La2CoZnB (P4/nmm) / r2SCAN+rVV10 / bulk modulus B0: 48 GPa
Y2C3Te (C2/m) / r2SCAN+rVV10 / formation energy per atom: -0.55 eV atom⁻¹
CaGeO3 garnet, substitutional N impurity at the O site (N_O) / the study of a defect (r2SCAN, against HSE06's band edges) / defect formation energy E_f (EF at midgap, most favorable chemical potentials): 2.73 eV
Sr16Co7AuMo8O48 (P-1) / r2SCAN+U / shear modulus G: 58 GPa / modulus of elasticity: 153 GPa
Ba3Hf2TaNbO12 (Cm) / HSE / formation energy per atom: -3.22 eV atom⁻¹
Zr15WO9N16 (P1) / r²SCAN / bulk modulus B0: 207 GPa
Lu3HfV4O12 (P21/m), neutral vacancy on the O sublattice (v_O), O-rich regime / r²SCAN / defect formation energy: 6.09 eV
ZrSi (I41/amd) / r²SCAN / bulk modulus B0: 150 GPa
GeOsS (P212121) / HSE / theoretical smallest valence-to-conduction band separation at the same k-point: 1.60 eV / theoretical Eg (with SOC): 1.14 eV
froodite (PdBi2) / r²SCAN / mass per unit volume: 11.31 g cm⁻³ / energy above the lowest-energy combination of other phases: 18 meV/atom / energy of cohesion: 3.08 eV atom⁻¹ / N(EF): 0.36 per eV per atom [measured: density 11.65 g/cm³ (α, X-ray density)]
Cr3Si-type Nb3Sb(100) slab / r²SCAN (remark: on (100), with the saddle 0.45 eV below the gas) / energy barrier for dissociating gaseous H2O on the surface (r²SCAN): 0.00 eV
Ti11B10 (Cmmm) / r²SCAN (remark: the magnetic order is undecided) / maximum local magnetic moment: 0.29 μ_B / μ_0M_s: 0.00 T / abs(P(EF)): 0.00 % / energy by which FM order is favored over the best competing order: -1 meV per magnetic atom
ScCo2RuB2 (Cmmm) / r²SCAN / maximum local magnetic moment: 0.72 μ_B / μ_0M_s: 0.00 T / abs(P(EF)): 0.00 % / energy by which FM order is favored over the best competing order: -8 meV per magnetic atom
chalcopyrite ZnSiAs2(110) slab, slab: large / the study of adsorption in HSE06+D4 (starting from r2SCAN's structures) / adsorption energy E_ads of CO calculated using HSE06 with the D4 dispersion correction: -0.49 eV
Sb(BF4)F4 (Cmcm) / r2SCAN+rVV10 / volume per atom: 12.8 A^3/atom
Ti3O (P63/mmc), (0001) surface / r²SCAN / workfunction: 4.50 eV
Y5Hf3N8 (R-3m) / r²SCAN / shear modulus G: 155 GPa / modulus of elasticity: 374 GPa
LiAgSiS3 (C2221) / r²SCAN / electronic contribution to the dielectric constant from r2SCAN: 5.13
Ta4GeC2Sb2 (P-6m2) / r²SCAN / formation energy per atom: -0.42 eV atom⁻¹
LaAsS (Pnma) / r²SCAN / shear modulus G: 44 GPa / modulus of elasticity: 109 GPa
Y7ZnIr16O48 (P-31m) / a learned potential, on a structure that the potential relaxed and DFT didn't / volume after relaxation with a machine-learning interatomic potential instead of DFT: 12.13 A^3/atom / MLIP formation energy (MLIP-relaxed structure, no DFT relaxation): -1.520 eV atom⁻¹ / energy relative to competing phases from a machine-learning potential, on a geometry optimized with the potential but not with DFT: 118 meV/atom
Mg2CdS3 (Cmc21) / HSE / theoretical smallest valence-to-conduction band separation at the same k-point: 3.69 eV / mass per unit volume: 3.02 g cm⁻³ / energy above the lowest-energy combination of other phases: 8 meV/atom
Mn9Pd10Ge8 (R3) / r²SCAN / shear modulus G: 36 GPa / modulus of elasticity: 98 GPa
VO2(IO3) (Pc) / the RPA on two polymorphs (on r2SCAN's orbitals) / ΔE_RPA (this structure minus the other): 7 meV/atom
Li2MgGeSe4 (I-42m) / r2SCAN+rVV10 / formation energy per atom: -1.03 eV atom⁻¹
Li4BaAs2 (R-3m) / HSE06+D3 / net magnetization: 0.00 Bohr magnetons per atom
KSnAs (P63mc) / r²SCAN / mass per unit volume: 4.07 g cm⁻³ / energy above the lowest-energy combination of other phases: -38 meV/atom / energy of cohesion: 2.83 eV atom⁻¹
LiTi7V7O24(SO4) (P1) / r2SCAN+U / net magnetization: 0.32 Bohr magnetons per atom
LaHf2N4 (P21/c), spin-unpolarized / r²SCAN / theoretical energy gap: 1.21 eV
Zr19TiSnSb12N3 (P312) / GGA-PBEsol / net magnetization: 0.00 Bohr magnetons per atom
LaNbO4(001) slab (Pbcn) / r2SCAN+rVV10 / E_surf: 1.02 J/m^2
alpha-MoO3 (Pnma) / r2SCAN+rVV10 / bulk modulus B0: 85 GPa